(-111)-oriented monoclinic HfO₂ after surface hydroxylation (2.3 × 10¹⁴ terminal and 2.3 × 10¹⁴ bridging OH groups/cm²), surface O atom (bonded to 2 H and Hf; donating 2 H bonds to I; 0.1 Å above the adsorbate-free surface's top heavy atom) beside reacted SiI4 (split into I3Si (on Hf and O) and I (on Hf)), at a coverage of 0.76/nm² by r2SCAN ΔSCF on r2SCAN+rVV10 geometries (remark: its lab check passed, but had no case like this; other products may be lower) → O 1s BE (vs. E_vac of the adsorbate-free surface, one-point calibration to experiment) 538.42 eV, O 1s relative binding energy (substrate line set to zero) 3.22 eV, ΔBE_initial(O 1s) vs. substrate peak 1.85 eV, core-hole screening contribution to the O 1s BE shift relative to the substrate signal 1.37 eV
clean anatase TiO₂(101) surface, O atom (bonded to C and Al, and to Ti of the surface) of intact adsorbed AlMe2(OiPr), at a coverage of 0.86/nm² by r2SCAN ΔSCF on r2SCAN+rVV10 geometries (remark: its lab check passed, but had no case like this) → O 1s BE (vs. E_vac of the adsorbate-free surface, one-point calibration to experiment) 536.79 eV, O 1s relative binding energy (substrate line set to zero) 1.20 eV, ΔBE_initial(O 1s) vs. substrate peak 0.14 eV, core-hole screening contribution to the O 1s BE shift relative to the substrate signal 1.06 eV
pristine aluminum (111) substrate, O atom (bonded to H and C, and to Al of the surface) of intact adsorbed HCOOH, at a coverage of 0.91/nm² by r2SCAN ΔSCF on r2SCAN+rVV10 geometries (remark: its lab check passed, but had no case like this) → O 1s BE (vs. E_F, one-point calibration to experiment) 533.30 eV
InGaZnO₄ (amorphous, 6.9 surface OH per nm²), surface O atom (bonded to Zn and Ga, and to Sn of the adsorbate; 0.5 Å below the adsorbate-free surface's top heavy atom) beside the adsorbed product of the step O-Sn(iPr)(NMe2)2* + H2O → O-Sn(iPr)(NMe2)(OH)* + HNMe2 (earlier: Sn(iPr)(NMe2)3 binds at O-H and loses NMe2 as HNMe2), at a coverage of 0.86/nm² by HSE06 ΔSCF on r2SCAN+rVV10 geometries (remark: its lab check passed, but had no case like this; one small patch, and a learned potential made the glass; the surface is metastable, as it has a lower form; the product may have lower forms) → O 1s BE (vs. E_vac of the adsorbate-free surface, one-point calibration to experiment) 534.73 eV, O 1s relative binding energy (substrate line set to zero) 0.19 eV
hexagonal La₂O₃(0001) hydroxylated to 10.0 OH groups/nm², surface O atom (bonded to 5 La; 3.3 Å below the adsorbate-free surface's top heavy atom) beside the adsorbed product of the step O-AlCl2* + H2O → O-AlCl(OH)* + HCl (earlier: AlCl3 monomer binds at O-H and loses Cl as HCl), at a coverage of 0.83/nm² by HSE06 ΔSCF on r2SCAN+rVV10 geometries (remark: its lab check passed, but had no case like this; one of several forms of this termination; the surface is metastable, as it has a lower form; the product may have lower forms; a little less sure, as it converged slowly) → O 1s BE (vs. E_vac of the adsorbate-free surface, one-point calibration to experiment) 531.52 eV
hydroxyl-covered β-Ga₂O₃(010) slab with 5.8 terminal and 5.8 bridging OH per nm² of surface, surface O atom (bonded to H and Ga, and to Ga of the adsorbate; 0.3 Å below the adsorbate-free surface's top heavy atom) beside the adsorbed product of the step O-GaEt2* + O3 → O-GaEt(CH2CH2-OOOH)* (earlier: GaEt3 binds at O-H and loses Et as C2H6), at a coverage of 0.73/nm² by r2SCAN ΔSCF on r2SCAN+rVV10 geometries (remark: its lab check passed, but had no case like this; the product may have lower forms) → O 1s BE (vs. E_vac of the adsorbate-free surface, one-point calibration to experiment) 537.44 eV, O 1s relative binding energy (substrate line set to zero) 1.70 eV, ΔBE_initial(O 1s) vs. substrate peak 0.83 eV, core-hole screening contribution to the O 1s BE shift relative to the substrate signal 0.87 eV
clean wurtzite ZnO(10-10), O atom (bonded to H and C, and to Zn of the surface; donating an H bond to O) of intact adsorbed EtOH, at a coverage of 0.75/nm² by r2SCAN ΔSCF on r2SCAN+rVV10 geometries → O 1s BE (vs. E_vac of the adsorbate-free surface, one-point calibration to experiment) 537.93 eV, O 1s relative binding energy (substrate line set to zero) 2.46 eV, ΔBE_initial(O 1s) vs. substrate peak 1.00 eV, core-hole screening contribution to the O 1s BE shift relative to the substrate signal 1.46 eV
α-cristobalite SiO2(101) with 4.9 single silanols per nm², surface O atom (bonded to H and Si, and to Hf of the adsorbate; level with the adsorbate-free surface's top heavy atom) beside the adsorbed product of the step O-Hf(NEt2)3* + H2S → O-Hf(NEt2)2(SH)* + HNEt2 (earlier: Hf(NEt2)4 binds at O-H and loses NEt2 as HNEt2), coverage 0.61 per nm² by HSE06 ΔSCF on r2SCAN+rVV10 geometries (remark: its lab check passed, but had no case like this; the product may have lower forms) → O 1s BE (vs. E_vac of the adsorbate-free surface, one-point calibration to experiment) 538.87 eV, O 1s relative binding energy (substrate line set to zero) 0.92 eV
bare alpha-Al₂O₃ (0001), O atom (bonded to C and Ti, and to Al of the surface; one of 3 alike) of intact adsorbed Ti(OMe)4, at a coverage of 0.73/nm² by PBEsol ΔSCF on r2SCAN+rVV10 geometries (remark: its lab check passed, but had no case like this) → O 1s BE (vs. E_vac of the adsorbate-free surface, one-point calibration to experiment) 537.58 eV, O 1s relative binding energy (substrate line set to zero) 2.12 eV
OH- and NH-covered beta-phase Si₃N₄(0001) (6.0 and 6.0 per nm², respectively), surface O atom (bonded to Si, and to B of the adsorbate; accepting 2 H bonds from N; 0.1 Å below the adsorbate-free surface's top heavy atom) beside intact adsorbed BCl3, at a coverage of 0.67/nm² by PBEsol ΔSCF on r2SCAN+rVV10 geometries (remark: its lab check passed, but had no case like this; the surface is metastable, as it has a lower form; a bond of the surface opens) → O 1s BE (vs. E_vac of the adsorbate-free surface, one-point calibration to experiment) 537.34 eV
OH/H-terminated Ge(100)-(2×1) (one of each per dimer, all OH on the same side of the dimer row), surface O atom (bonded to Ge, and to Ga of the adsorbate; level with the adsorbate-free surface's top heavy atom) beside the adsorbed product of the step O-H* + GaMe3 → O-GaMe2* + CH4, at a coverage of 0.78/nm² by PBEsol ΔSCF on r2SCAN+rVV10 geometries (remark: its lab check passed, but had no case like this; the product may have lower forms) → O 1s BE (vs. E_vac of the adsorbate-free surface, one-point calibration to experiment) 534.37 eV
amorphous Al2O3 between W(110) electrodes with 6.2 more O per nm², O atom (bonded to 3 Al at 1.70 to 1.86 Å; 2.7 Å from the defect's centre; 3.3 Å into the amorphous Al2O3 from the electrode's outer plane) at interstitial O (1.4 Å outside the electrode's outer plane) in a stack by LAK ΔSCF on r2SCAN geometries (remark: atoms' shifts narrowly missed their lab check; one small model of the interface; the stack has a lower, rebuilt form; the oxide's binding energies are probably too high) → Fermi-level-referenced O 1s binding energy (calibrated with one measured line) 531.78 eV
bare monoclinic ZrO2(001), O atom (in ClMoO2; bonded to Mo, and to Zr of the surface; O-Mo 1.78 Å, O-surface Zr 2.14 Å) of reacted MoO2Cl2 (split into ClMoO2 (on O and Zr) and Cl (on Zr)), coverage 0.93 per nm² by r2SCAN ΔSCF on r2SCAN+rVV10 geometries (remark: its lab check passed, but had no case like this; the surface is metastable, as it has a lower form; other products may be lower) → O 1s BE (vs. E_vac of the adsorbate-free surface, one-point calibration to experiment) 536.73 eV, O 1s relative binding energy (substrate line set to zero) 1.06 eV, ΔBE_initial(O 1s) vs. substrate peak 1.20 eV, core-hole screening contribution to the O 1s BE shift relative to the substrate signal -0.14 eV
orthorhombic-phase Hf₀.₅Zr₀.₅O₂ with TiN(111) top and bottom electrodes and 5.6 O atoms added per nm², O atom (bonded to 2 Zr at 2.14 to 2.18 Å and 2 Hf at 2.18 to 2.19 Å; 2.8 Å from the defect's centre; 4.3 Å into the orthorhombic Hf0.5Zr0.5O2 from the electrode's outer plane that the polarization points towards) at an O vacancy (1.5 Å outside the electrode's outer plane that the polarization points towards) in a stack by LAK ΔSCF on r2SCAN geometries (remark: atoms' shifts narrowly missed their lab check; one small model of the interface; the oxide has a head-to-head domain wall; includes a wider rearrangement of the stack; atoms move off their sites; the oxide's binding energies are probably too high) → Fermi-level-referenced O 1s binding energy (calibrated with one measured line) 531.67 eV
W(001)/o-Hf₀.₅Zr₀.₅O₂/W(001) capacitor with an excess of 6.0 O/nm², O atom (bonded to 1 Al at 1.84 Å, 2 Zr at 2.12 to 2.29 Å and 1 W at 2.31 Å; bonded to the added Al; 1.4 Å outside the electrode's outer plane that the polarization points towards) at Al on W's site (0.6 Å outside the electrode's outer plane that the polarization points towards) in a stack by PBEsol ΔSCF on r2SCAN geometries (remark: atoms' shifts narrowly missed their lab check; one small model of the interface; the stack has a lower, rebuilt form; the oxide's binding energies are probably too high) → Fermi-level-referenced O 1s binding energy (calibrated with one measured line) 530.79 eV
monoclinic HfO₂(010) slab contacted on both sides by TiN(001), with a surplus of 3.7 O atoms nm⁻², O atom (bonded to 2 Hf at 1.97 to 2.12 Å and 1 La at 2.25 Å; bonded to the added La; 4.4 Å into the monoclinic HfO2(010) from the electrode's outer plane) at La on Hf's site (2.8 Å into the monoclinic HfO2(010) from the electrode's outer plane) in a stack by PBEsol ΔSCF on r2SCAN geometries (remark: atoms' shifts narrowly missed their lab check; one small model of the interface; the oxide's binding energies are probably too high) → Fermi-level-referenced O 1s binding energy (calibrated with one measured line) 530.16 eV
bare Cu(111), O atom (in NO2; bonded to N, and to Cu of the surface; one of 2 alike) of reacted HNO3 (split into NO2 (on Cu) and OH (on Cu)), coverage 1.14 per nm² by PBEsol ΔSCF on r2SCAN+rVV10 geometries (remark: other products may be lower) → O 1s BE (vs. E_F, one-point calibration to experiment) 531.69 eV
bare W(110), O atom (bonded to 3 W of the surface) of reacted SOCl2 (split into S (on W), O (on W) and 2 × Cl (on W)), coverage 0.88 per nm² by PBEsol ΔSCF on r2SCAN+rVV10 geometries (remark: its lab check passed, but had no case like this; other products may be lower) → O 1s BE (vs. E_F, one-point calibration to experiment) 530.78 eV
Si(100)-(2×1), with one OH and one H on each dimer, and every OH on the same side of the row, O atom (in C4H12O4Ti; bonded to C and Ti; accepting an H bond from O) of reacted Ti(OMe)4 (turned into C4H13O5Ti (with OH from the slab, on Si)), coverage 0.85 per nm² by PBEsol ΔSCF on r2SCAN+rVV10 geometries (remark: its lab check passed, but had no case like this; the surface is metastable, as it has a lower form; other products may be lower) → O 1s BE (vs. E_vac of the adsorbate-free surface, one-point calibration to experiment) 535.76 eV
(2×1)-reconstructed Si₀.₅Ge₀.₅(100) with each dimer atom capped by a single Cl, O atom (in O3Ru; bonded to Ru) of reacted RuO4 (split into O2Ru (on Ge and Si), O (on Ge and Si) and O (on Si)), at a coverage of 0.82/nm² by HSE06 ΔSCF on r2SCAN+rVV10 geometries (remark: its lab check passed, but had no case like this; one random arrangement of the alloy; other products may be lower; less sure, as electrons probably drifted into a level that the hole pulls down) → O 1s BE (vs. E_vac of the adsorbate-free surface, one-point calibration to experiment) 536.09 eV